First-principles data

At the DFT (r2SCAN) level, Sn4Cu3NiCa2 (No. 115) shows a mean Bader basin volume (Ca) of 14.9 Å³, a mean Bader basin volume (Ni) of 17.7 Å³, a mean Bader basin volume (Cu) of 18.3 Å³ and a mean Bader basin volume (Sn) of 26.3 Å³.
At the r2SCAN+rVV10 level, C3H4N4O (No. 14) shows a mean Bader basin volume (C) of 6.3 Å³, a mean Bader basin volume (H) of 3.2 Å³, a mean Bader basin volume (O) of 16.7 Å³ and a mean Bader basin volume (N) of 13.9 Å³.
At the r2SCAN+U level, Nb4FeMnO12 (No. 4) shows a mean Bader basin volume (Mn) of 9.6 Å³, a mean Bader basin volume (Fe) of 9.5 Å³, a mean Bader basin volume (Nb) of 9.3 Å³ and a mean Bader basin volume (O) of 12.8 Å³.
At the DFT (r2SCAN) level, In5NiMg8 (No. 82) shows a mean Bader basin volume (Mg) of 8.4 Å³, a mean Bader basin volume (Ni) of 46.2 Å³ and a mean Bader basin volume (In) of 40.3 Å³.
At the DFT (r2SCAN) level, HfIn3F7 (No. 8) shows a mean Bader basin volume (In) of 31.0 Å³, a mean Bader basin volume (Hf) of 9.8 Å³ and a mean Bader basin volume (F) of 16.4 Å³.
At the r2SCAN+rVV10 level, AuFr3I6 (No. 71) shows a mean Bader basin volume (Fr) of 45.2 Å³, a mean Bader basin volume (Au) of 27.9 Å³ and a mean Bader basin volume (I) of 51.4 Å³.
According to DFT (r2SCAN), CuLa2Si (No. 38) has a mean Bader basin volume (La) of 26.3 Å³, a mean Bader basin volume (Cu) of 22.9 Å³ and a mean Bader basin volume (Si) of 27.5 Å³.
According to DFT (r2SCAN), LiAgB2F8 (No. 164) has a mean Bader basin volume (Li) of 3.0 Å³, a mean Bader basin volume (Ag) of 18.4 Å³, a mean Bader basin volume (B) of 1.0 Å³ and a mean Bader basin volume (F) of 14.3 Å³.
At the r2SCAN+U level, CuCs2F4 (No. 64) shows a mean Bader basin volume (Cs) of 34.0 Å³, a mean Bader basin volume (Cu) of 9.5 Å³ and a mean Bader basin volume (F) of 14.5 Å³.
According to r2SCAN+rVV10, ReAg3Br8 (No. 21) has a mean Bader basin volume (Ag) of 19.2 Å³, a mean Bader basin volume (Re) of 14.8 Å³ and a mean Bader basin volume (Br) of 32.5 Å³.
At the r2SCAN+rVV10 level, InPb2Tl2Br7 (No. 44) shows a mean Bader basin volume (Tl) of 32.7 Å³, a mean Bader basin volume (Pb) of 26.9 Å³, a mean Bader basin volume (In) of 33.1 Å³ and a mean Bader basin volume (Br) of 39.4 Å³.
According to DFT (r2SCAN), Y2MgPtO6 (P21/c) has a mean Bader basin volume (Y) of 12.1 Å³, a mean Bader basin volume (Mg) of 4.4 Å³, a mean Bader basin volume (Pt) of 12.1 Å³ and a mean Bader basin volume (O) of 12.4 Å³.